Q: What does ωB97X-D3(BJ) give for gaseous TMCTS⁺ (doublet, cation of: 2,4,6,8-tetramethylcyclotetrasiloxane)?
A: The shortest Si–O bond distance is 1.572 angstrom and the max. Si-O bond distance is 1.698 angstrom.